Simulation summary

1. NaHg3 [Pm-3m, #221]: AM05 (remark: doubtful: the pseudopotential, basis or grid may have caused an error) Voigt–Reuss–Hill shear modulus 22.20 GPa, Hill Young's modulus EH 60.45 GPa, elastic constant C11 90.25 GPa, elastic constant C12 63.90 GPa, elastic constant C44 31.49 GPa
2. ordered In0.5Al0.5P [P-4m2, #115]: DFT (PBEsol) Voigt–Reuss–Hill shear modulus 37.99 GPa, Hill Young's modulus EH 97.78 GPa, elastic constant C11 136.4 GPa, elastic constant C12 35.37 GPa, elastic constant C13 59.49 GPa